Formula, Symmetry, System, Method, Remark, Result
"acidic Si–O hydrolysis (cluster: SiF3-OSi(OH)3, model for: SiO2, etchant: aq. H3O⁺)", -, "1 further explicit water, etchant at 1 mol/L, associative path", ωB97M-V/SMD//B3LYP-D4, this method missed its lab check; the change with temperature is unreliable; a lower path may exist; with so few waters the barrier may be far off, "overall free-energy barrier ΔG‡ (80 °C, largest climb from the reactants or any earlier minimum) 113.2 kJ mol⁻¹; log10(k_Eyring/s⁻¹) per bond at 80 °C with 1 mol/L etchant -3.9; overall free-energy barrier ΔG‡ (160 °C, largest climb from the reactants or any earlier minimum) 127.3 kJ mol⁻¹; log10(k_Eyring/s⁻¹) per bond at 160 °C with 1 mol/L etchant -2.4"
polar orthorhombic (Pca21) ZrO2 with Sc on 6.25% of the cation sites and H on 3.12% of the anion sites, -, "stress-free, one quasi-random Zr30Sc2O62H2 cell, single domain, axis 1 the long one and 3 along the polarization as counted from fluorite", r²SCAN, not checked against measurements, "d33 -1.5 pm/V; d31 -3.5 pm/V; d32 -3.0 pm/V; d15 -3.6 pm/V; d24 7.8 pm/V; effective thin-film piezoelectric constant d33,f, clamped in plane, along c -3.42 pm/V"
(110) face of bare molybdenum, -, "ordered monolayer of the thiol C6HF5S (R-SH → RS* + ½ H2, R = pentafluorophenyl), packing density 3.58 molecules/nm², 2 per supercell", rev-vdW-DF2, not checked against measurements, "per-molecule reaction energy ΔEr (from the uncoated surface and gaseous reactant, ΔEr < 0 favorable) -2.72 eV; ΔE_rxn per unit area (vs uncoated surface + gas, negative if exothermic) -9.7 eV/nm²; work function of the unfunctionalized surface 4.85 eV"
"*CoH(PF3)4 → *CoH(PF3)3 + *PF3 on CoSi(100) (Co/Si-terminated, Si precoverage 14.1 nm⁻²)", -, cell cross-section 1.56 nm^2, harmonic transition-state theory on RPBE//rev-vdW-DF2, "may be too fast, as any rise to the separated fragments isn't counted; the reactant is unbound in this method, so this means little", "200 °C forward rate constant, log10(k/s⁻¹) -8.0; 300 °C forward rate constant, log10(k/s⁻¹) -4.6; 400 °C forward rate constant, log10(k/s⁻¹) -2.2"
wurtzite GaN, "P6_3mc, hexagonal", "As-for-N substitution adjacent to a N vacancy defect, total magnetization (μB): 1 for q = 0, 0 for q = -1", r²SCAN, this method missed its lab check, (0/−) defect level above the top of the valence band 2.23 eV; (0/−) defect level below the bottom of the conduction band 0.14 eV
amorphous InGaZnO4 (cooled at 3 K/ps), -, "O atom (bonded to 3 In and 1 Ga; 3.40 Å from the defect) at an O vacancy with one H 2.9 Å away (charge -1; as H on metal; the missing O was bonded to 3 In; the metals nearest to the vacant site are In at 1.9 Å, In at 1.9 Å, In at 2.0 Å, Zn at 2.9 Å and Ga at 3.5 Å)", r²SCAN, "not checked against measurements; a learned potential made the glass; metals trap two of the electrons, and in HSE06 such forms are almost never as stable as charge +1; includes a lasting rearrangement of the glass; without the cell's charged background, about 0.2 eV higher per unit of positive charge; with the core hole its sign may differ", "O 1s binding energy shift without final-state effects, relative to the O average in the defect-free film 0.88 eV; initial-state contribution to the O 1s binding energy shift, referenced to the same atom with no defect present 0.03 eV"
CH3CH2I(ads) → C2H5(ads) + I(ads) on Ru(0001) at a CO precoverage of 9.8 nm⁻², -, cell cross-section 1.02 nm^2, RPBE//rev-vdW-DF2, "the reactant is unbound in this method, so this means little", "intrinsic activation energy of the surface step, from the adsorbed reactant 1.04 eV"
interstitial Rh atom in a-SiOₓ (x = 1.5), -, "charge state q = -1, electron chemical potential at midgap, average over the cells' most stable sites", DD-PBE0 on r2SCAN geometries, not checked against measurements; the glass is a bond-switching model, solution energy (atomic Rh reference) -2.30 eV
rupture of the Si–H bond on acid (H3O⁺) hydrolysis of SiF3-H in water, -, "plus 3 explicit H2O, etchant conc. 1 M, proceeding associatively", LC-ωPBE-D3(BJ)/SMD//B3LYP-D4, "this method missed its lab check; probably too high, as the hydronium must stay beside the bond", "overall free-energy barrier ΔG‡ (25 °C, largest climb from the reactants or any earlier minimum) 105.9 kJ mol⁻¹; log10(k_Eyring/s⁻¹) per bond at 25 °C with 1 mol/L etchant -5.8"
"aqueous cleavage of the Ge-Si bond of Ge(OH)2-Si on an edge of a ten-atom cage cut from silicon and capped with H, as on a (100) face, with Si elsewhere (a cluster model of SiGe) by F⁻", -, "plus 3 explicit H2O, etchant conc. 1 M, proceeding associatively", B3LYP-D4/C-PCM, this method missed its lab check; ωB97M-V's barriers for Ge and SiGe are far above those from measured etch rates, Gibbs free energy increase at 25 °C between the two points that define the ωB97M-V barrier 126.6 kJ mol⁻¹
amorphous In-Ga-Zn-O (In:Ga:Zn = 10:1:1), -, "Ga atom (with a share of the trapped electrons; neighbours O at 1.91, 1.92 and 1.96 Å; nearest metal In at 2.80 Å; 1.59 Å from the defect) at an O vacancy with one H 3.3 Å away (charge -1; as H on metal; the missing O was bonded to 2 Ga and 1 Zn; the metals nearest to the vacant site are Ga at 1.6 Å, In at 2.0 Å, Ga at 2.2 Å, Zn at 3.3 Å and In at 3.7 Å)", LAK ΔSCF on r2SCAN geometries, "not checked against measurements; a learned potential made the glass; it may ionize in a larger cell; metals trap two of the electrons, and in HSE06 such forms are almost never as stable as charge +1; includes a lasting rearrangement of the glass; without the cell's charged background, about 0.2 eV higher per unit of positive charge", XPS chemical shift ΔEb of the Ga 2p level relative to its mean in the defect-free film -0.73 eV
"layered hexagonal phase of ZnO containing lithium at 8.33% and boron at 8.33% of the cation sites, constrained to stay flat", -, "fully relaxed, single Zn40Li4B4O48 SQS", HSE06 on r2SCAN+rVV10 geometries, not checked against measurements, "VBM relative to wurtzite, aligned at the anions 0.12 eV; LUMO level relative to the wurtzite phase's LUMO, aligned at the anions -0.04 eV"
(0001)-oriented wurtzite Al0.67Sc0.33N between shorted (110)-oriented molybdenum electrodes, -, "8 cation planes thick, ordered alloy with zigzag chains of the rarer cation, bcc Mo strained to fit the film, abrupt single-domain model, with W in place of the metal of the electrode's first plane at its top interface, polarized away from the top interface", RPBE on r2SCAN+rVV10 geometries, not checked against measurements, "E⊥ in the film (normal to the film plane, negative if opposing P) 2.3 MV/cm"
hexagonal CdSe, -, interstitial Pd, r2SCAN+rVV10 with HSE06 band edges, a lower state may be missing, ZPL of the conduction-band-to-defect transition (initial charge state +1) 1.03 eV; structural relaxation energy after a defect of charge +1 captures an electron 0.27 eV; mean phonon energy ħω for electron capture at q = +1 17 meV; lower bound on the Huang–Rhys factor S for electron capture in charge state +1 15.6; classical CC-diagram barrier to nonradiative electron trapping by a defect of charge +1 0.52 eV; emission linewidth at room temperature for electron capture by the +1 charge state 0.28 eV
TiC, Fm-3m, "Sn migration by the vacancy mechanism, on C's site, paired with a vacancy of C", r²SCAN, -, μ(Sn) in the lowest-energy state 0 Bohr magnetons; relaxation volume Ω_rel of the lowest-energy state 19.4 Å^3; d_min(Sn-Ti) in the lowest-energy configuration 2.45 Å; d_min(Sn-C) in the lowest-energy configuration 3.06 Å
NiSi, "Pnma, orthorhombic", "added P atom, Si-site kick-out, with the displaced Si kept in the cell", PBEsol, not checked against measurements; a lower pair with a displaced host atom isn't counted, "formation energy relative to the most stable P site in the extreme Ni-rich limit, where a native defect has zero formation energy 3.64 eV; formation energy relative to the most stable P site in the extreme Si-rich limit, where a native defect has zero formation energy 1.57 eV; formation energy relative to the most stable P site, at the midpoint of the chemical potential range 2.60 eV"
cyclo[CH2CHCHCH2CHCHCHCH](ads) + O(ads) → cyclo[CH2CHCHCHCHCHCHCH](ads) + OH(ads) on Rh(100), -, -, RPBE//rev-vdW-DF2, not checked against measurements, "energy change of the surface reaction, each species adsorbed on its own -0.61 eV"
clean (111) surface of iridium, -, "C atom (bonded to 2 H, N and C) of intact adsorbed HNEtMe, coverage 0.98 × 10¹⁴ cm⁻²", PBEsol ΔSCF on r2SCAN+rVV10 geometries, not checked against measurements, "core-level C 1s binding-energy shift (relative to C bonded to 2 H, N and C in gaseous HNEtMe, after adding the adsorbate-free surface's work function) -0.27 eV"
single molybdenum adatom on Al(111) whose surface layer is a quarter Si, -, -, transition-state theory on r2SCAN+rVV10, "not checked against measurements; the adatom is metastable, as it's lower once it enters or rearranges the surface; the added element's arrangement is assumed", single-path hopping rate in the most favorable direction at 25 °C 7.1e-07 s⁻¹; single-path hopping rate in the most favorable direction at 100 °C 0.0050 s⁻¹; single-path hopping rate in the most favorable direction at 250 °C 120 s⁻¹; single-path hopping rate in the most favorable direction at 400 °C 33000 s⁻¹
amorphous In-Ga-Zn-O (In:Ga:Zn = 3:1:1), -, "O atom (bonded to 1 In and 2 Ga; 3.96 Å from the defect) at an O vacancy (charge 0; the missing O was bonded to 2 In and 1 Ga; nearest metals In at 1.6 Å, Ga at 1.7 Å, In at 2.2 Å, In at 3.1 Å and Zn at 3.5 Å)", r²SCAN, such values missed their lab check; a learned potential made the glass, ¹⁷O quadrupolar coupling constant C_Q 3.46 MHz; quadrupole asymmetry parameter η 0.52
"initially bare Au(111), after adsorbing 6.9 O per nm²", -, "reaction O(g) → O(surface), 0.87 nm² cell", rev-vdW-DF2//r2SCAN+rVV10, "r2SCAN+rVV10 missed its lab check; a rebuilt layer, which a real surface needn't reach", "cumulative average reaction energy up to this coverage, starting from zero -3.25 eV"
near-interface H_i at the In0.5Ga0.5As(110)/Al2O3 interface, -, "8.0 Å into the In0.5Ga0.5As from interface 2, the lower (110) face of In0.5Ga0.5As against Al2O3, bonded to 1 As at charge +1, bonded to 1 Ga at charge -1", HISS, one site in one model; a metastable level in HSE06; the same calculation in HSE06 missed its lab check, Fermi level position above the In0.5Ga0.5As VBM where the stable charge state changes between 0 and -1 0.57 eV
amorphous Ga-Zn oxide (Ga:Zn = 1:5), -, "O atom (bonded to 5 Zn; to 4 Zn without the defect; 3.26 Å from the defect) at an O vacancy (charge 0; the missing O was bonded to 1 Ga and 3 Zn; nearest metals Zn at 1.5 Å, Zn at 1.6 Å, Zn at 1.6 Å, Ga at 2.6 Å and Zn at 3.2 Å)", r²SCAN, not checked against measurements; a learned potential made the glass; with the core hole its sign may differ, "O 1s binding energy shift without final-state effects, relative to the O average in the defect-free film 0.36 eV; initial-state contribution to the O 1s binding energy shift, referenced to the same atom with no defect present -0.02 eV"
reaction H2* + F* → HF* + H* on Al/Rh-terminated RhAl(110) precovered with 9.9 F per nm², -, cell cross-section 1.01 nm^2, r2SCAN+rVV10//rev-vdW-DF2, "the same calculation in rev-vdW-DF2 missed its lab check on clean surfaces' barriers; the layer has a lower arrangement that the search missed; the barrier may be too high, as the path starts above the reactants' lowest state; the surface itself rearranges; the search may have missed a lower arrangement of the layer; may include a further rebuilding of the surface; only an estimate, as no saddle converged; the clean surface's value is doubtful; it binds differently on the clean surface", "transition-state destabilisation relative to the clean surface, both energies referenced to the gas (positive = less stable) 0.18 eV"
reaction Al(CH3)3* → Al(CH3)2* + CH3* on Al/Ni-terminated NiAl(110) precovered with 1.2 dmap per nm², -, "1.64 nm² cell, dmap: 1-dimethylamino-2-propoxide", harmonic transition-state theory on r2SCAN+rVV10//rev-vdW-DF2, "the same calculation in rev-vdW-DF2 missed its lab check on clean surfaces' barriers; the layer rearranges into a lower form than its reference; counts from the reactant's rearranged layer; the top may be too high, as its layer is in a higher form than the reactant's; the search may have missed a lower arrangement of the layer; may be too fast, as any rise to the separated fragments isn't counted", "200 °C forward rate constant, log10(k/s⁻¹) 10.8; 300 °C forward rate constant, log10(k/s⁻¹) 11.2; 400 °C forward rate constant, log10(k/s⁻¹) 11.5"
"Si3H8* → SiH3SiHSiH3* + H* step on IrSi(011) with Si termination, axes b < a < c, and 5.1 F per nm² preadsorbed", -, cell cross-section 1.57 nm^2, harmonic transition-state theory on optB88-vdW//rev-vdW-DF2, the same calculation in rev-vdW-DF2 missed its lab check on clean surfaces' barriers; an adsorbed state may be short-lived; it may split as it lands; the saddle is mainly another motion than the bond's breaking, "200 °C forward rate constant, log10(k/s⁻¹) 11.5; 300 °C forward rate constant, log10(k/s⁻¹) 11.6; 400 °C forward rate constant, log10(k/s⁻¹) 11.8"
Cl-terminated Ge(110), -, "reaction GeCl2(g) + Cl* → GeCl3* (insertion in a surface bond) at a surface Ge atom, periodic surface cell, 1.36 nm²", transition-state theory on RPBE//r2SCAN+rVV10, not checked against measurements; includes the strain of a crowded layer, log10 of the reaction rate per free site in s⁻¹ from the gas at 1 Torr and 300 °C -16.4; log10 of the reaction rate per free site in s⁻¹ from the gas at 1 Torr and 400 °C -13.9; log10 of the reaction rate per free site in s⁻¹ from the gas at 1 Torr and 500 °C -12.0
cubic Y2O3, -, "interstitial Ni, dopant-favourable growth limit, μ_Ni − μ_Ni(elemental) = 0 eV", r2SCAN with HSE06 band edges, a lower state may be missing; not checked against measurements, energy of defect formation with the Fermi level at the gap centre 2.50 eV
cyclo[CCHCHCHCH] adsorbed on Si-terminated hexagonal MoSi2(10-11), -, -, rev-vdW-DF2, -, "d(C_ads–Si_surf), shortest 1.87 Å; d(C_ads–Mo_surf), shortest 2.44 Å; longest C–C bond in the adsorbed species 1.52 Å; max. C-H bond length (adsorbate) 1.10 Å"
vacant O site near the amorphous HfO2/monolayer WS2 interface, -, "3-coordinated site (all Hf) in amorphous HfO2, 5.1 Å away from interface 2", HSE06+D3(BJ), one site in one model; one charge is only metastable; this method missed its lab check, "defect level (+1/0) above the valence band edge of monolayer WS2 2.35 eV; thermodynamic (+1/0) charge-state transition level below the CB minimum of single-layer WS2 -0.28 eV; trap energy ET − EV for the +1/0 transition, with respect to the a-HfO2 valence band 3.66 eV; E_CBM(a-HfO2) − ε(+1/0) 1.89 eV"
amorphous In-Ga-Zn oxide (In:Ga:Zn = 1:2:1), -, "O atom (bonded to 3 Ga and 1 Zn at 1.85 to 2.36 Å), defect-free, quenched sample 7", r2SCAN with semicore states, such values missed their lab check; a learned potential made the glass, ¹⁷O quadrupolar coupling constant C_Q 2.80 MHz
bare rutile GeO2(110), -, "ordered monolayer of the carboxylic acid C13H26O2 (R-COOH → RCOO* + H*, R = dodecyl, H* on a surface anion), packing density 2.8 molecules/nm², 1 per supercell", BEEF-vdW on rev-vdW-DF2 geometries, not checked against measurements; sensitive to the slab's thickness, "per-molecule reaction energy ΔEr (from the uncoated surface and gaseous reactant, ΔEr < 0 favorable) -2.31 eV"